Calculated properties

formula	space group	case	functional	remark	result
tetragonal Ag₂AlGaTe₄	#82	-	PET-OMat-S (machine-learned potential)	-	compression modulus 41 GPa
tetragonal CuGe₄Pt₃Y₂	#115	neutral Pt vacancy (VPt) (4-fold site), 30-site supercell	optB88-vdW	-	electronic density of states near the Fermi level (within about 0.4 eV) 0.434 states/eV per atom
Cs₂F₅MoO	-	(100) film, approximately 10 Å thick, {110} in cubic notation, with chlorine replacing the outermost fluorine	DFT-HSE06	-	electron affinity 3.7 eV
rhombohedral AsHSr	#160	neutral H vacancy (VH), relative to the pure elements, supercell of 48 atoms	DFT-HSE06	doubtful: it includes the strain energy of another functional's geometry	E_f 1.0 eV